Simulation summary

| Compound | Space group | Case | Functional | Remark | Result |
|---|---|---|---|---|---|
| diffusion of the pair of substitutional O and a vacancy on N sites along the Σ13 (510)[001] symmetric tilt grain boundary in rock-salt TiN | - | - | DFT (r2SCAN) | not checked against measurements | migration barrier (along [001]) 2.19 eV; migration barrier (along [1-50]) 3.23 eV; migration barrier in the easiest direction minus the bulk's -1.21 eV; migration barrier in the easiest direction minus the bulk's, plus the segregation energy -1.72 eV |
| m-ZrO2 | - | sulfur hopping between interstitial positions, path: the lowest for long-range travel within one plane, charge +2 | hybrid DFT (HSE06) | not checked against measurements | migration barrier 2.34 eV |
| RhAl | Pm-3m, cubic | cobalt diffusing by the vacancy mechanism, substituting for Al, as a complex with a vacant Al site | DFT (r2SCAN) | not checked against measurements; activation energies built on it missed their lab check | migration barrier (in all three dimensions) 2.49 eV; top of the highest hop in which the guest moves (above the lowest guest-vacancy pair) 2.49 eV |
| MoSi2 | I4/mmm, tetragonal | cadmium diffusing by the vacancy mechanism, substituting for Si, as a complex with a vacant Si site | optB86b-vdW on r²SCAN geometries | not checked against measurements; activation energies built on it missed their lab check | migration barrier (within the (001) plane) 0.72 eV; upper bound on the migration barrier (in all three dimensions) 1.46 eV; top of the highest hop in which the guest moves (above the lowest guest-vacancy pair) 0.36 eV |
| TaN | P-6m2, hexagonal | antimony diffusing by the vacancy mechanism, substituting for N, as a complex with a vacant N site | DFT (r2SCAN) | not checked against measurements; a structure wasn't relaxed in its final electronic state; activation energies built on it missed their lab check | migration barrier (within the (001) plane) 4.68 eV; upper bound on the migration barrier (in all three dimensions) 6.57 eV; top of the highest hop in which the guest moves (above the lowest guest-vacancy pair) 4.64 eV |
| IrO2 | P42/mnm, tetragonal | molybdenum hopping between interstitial positions | PBEsol on r²SCAN geometries | not checked against measurements | migration barrier (along [001]) 0.53 eV; migration barrier (in all three dimensions) 1.16 eV; solution energy at the highest saddle (against bulk Mo) 3.12 eV |
| MoN | Pnma, orthorhombic | calcium diffusing by the vacancy mechanism, replacing molybdenum, paired with a molybdenum vacancy, with b < c < a | RPBE on r²SCAN geometries | not checked against measurements; the perfect host can distort, which makes this less sure; a structure wasn't relaxed in its final electronic state; activation energies built on it missed their lab check | migration barrier (along [010]) 3.09 eV; upper bound on the migration barrier (within the (100) plane) 3.19 eV; upper bound on the migration barrier (in all three dimensions) 3.44 eV; top of the highest hop in which the guest moves (above the lowest guest-vacancy pair) 0.64 eV |
| Ni3Si | Pm-3m, cubic | germanium diffusing by the vacancy mechanism, initial configuration Ge on Ni site plus V(Ni), ground-state pair has Ge shifted to the Si site | PBEsol on r²SCAN geometries | not checked against measurements; an upper bound; activation energies built on it missed their lab check | migration barrier (in all three dimensions) 1.11 eV; top of the highest hop in which the guest moves (above the lowest guest-vacancy pair) 0.87 eV |